First-principles data

1. TaWMoS<sub>6</sub>, 2D sheet: DFT (PBEsol) vacuum work function 5.8 eV
2. VSnS<sub>2</sub>Se<sub>2</sub>, 2D sheet, -0.75% uniaxial strain in its plane, at right angles to a shortest lattice vector: DFT (PBE) vacuum work function 5.7 eV
3. TaSnS<sub>3</sub>Se, 2D sheet: DFT (PBEsol) vacuum work function 5.4 eV
4. tungsten telluride, 2D sheet: rev-vdW-DF2 vacuum work function 4.6 eV
5. Nb2Se2STe, sheet: DFT (PBEsol) (remark: doubtful) vacuum work function 5.3 eV
6. WReS4, sheet, +2% uniaxial strain in its plane, at right angles to a shortest lattice vector, other dimensions held: DFT (r2SCAN) vacuum work function 4.5 eV
7. WMoTe<sub>4</sub>, 2D sheet, -1% biaxial strain in its plane: PBEsol+SOC vacuum work function 4.4 eV
8. Sc<sub>4</sub>COCl<sub>4</sub>, 2D sheet, +3% biaxial strain in its plane: DFT (PBEsol) vacuum work function 4.4 eV
9. titanium(III) oxybromide, 2D sheet: DFT (r2SCAN) vacuum work function 4.8 eV
10. TiSnSSe<sub>3</sub>, 2D sheet, +1% uniaxial strain along a shortest lattice vector: DFT (LDA) vacuum work function 5.9 eV
11. HfMoTe<sub>4</sub>, 2D sheet, on the lattice of TiMoTe4: DFT (r2SCAN) vacuum work function 4.8 eV
12. MoSnS<sub>4</sub>, 2D sheet: HSEsol (remark: doubtful: this k-mesh is coarse for a metal) vacuum work function 5.9 eV
13. WReSe<sub>4</sub>, 2D sheet: DFT (r2SCAN) vacuum work function 4.3 eV
14. GeSSe, 2D sheet, -1.5% biaxial strain in its plane: PBE+D3(BJ) (remark: doubtful) vacuum work function 5.7 eV
15. Y<sub>2</sub>C<sub>2</sub>IBr, 2D sheet: DFT (PBEsol) (remark: doubtful) vacuum work function 4.6 eV
16. MoReS<sub>4</sub>, 2D sheet, +3% biaxial strain in its plane: DFT (PBEsol) vacuum work function 4.4 eV
17. HfMoS<sub>4</sub>, 2D sheet, +0.75% biaxial strain in its plane: DFT (PBEsol) vacuum work function 6.2 eV
18. TiSnSe4, sheet: rSCAN vacuum work function 6.0 eV
19. TaMoTe<sub>4</sub>, 2D sheet: DFT (PBE) vacuum work function 5.0 eV
20. HfGe<sub>3</sub>Se<sub>6</sub>S<sub>2</sub>, 2D sheet: DFT (PBE) vacuum work function 5.7 eV
21. titanium(IV) selenide, 2D sheet: DFT (r2SCAN) vacuum work function 5.4 eV
22. zirconium(I) chloride, 2D sheet, +0.8% biaxial strain in its plane: DFT (PBE) vacuum work function 3.8 eV
23. nickel monoxide, 2D sheet: DFT (LDA) vacuum work function 5.2 eV
24. PdTaNbTe6, sheet: DFT (LDA) vacuum work function 4.8 eV
25. AuSb, sheet: DFT (PBE) (remark: doubtful) vacuum work function 4.1 eV
26. NiTe, sheet, +2.4% biaxial strain in its plane: RPBE vacuum work function 4.3 eV
27. HfVSe4, sheet, +1% biaxial strain in its plane: hybrid DFT (HSE06) (remark: doubtful: this k-mesh is coarse for a metal) vacuum work function 5.9 eV
28. NbWMoS<sub>6</sub>, 2D sheet: DFT (PBEsol) vacuum work function 5.9 eV
29. ZrSnSe<sub>2</sub>Te<sub>2</sub>, 2D sheet, -3% biaxial strain in its plane: DFT (PBEsol) (remark: doubtful) vacuum work function 5.1 eV
30. iron thiogallate, 2D sheet: DFT (PBE) (remark: not the ground state) vacuum work function 4.1 eV
31. SbVN<sub>2</sub>Cl<sub>2</sub>, 2D sheet, +0.8% biaxial strain in its plane: DFT (LDA) vacuum work function 5.9 eV
32. elemental silicon, 2D sheet: WC vacuum work function 4.6 eV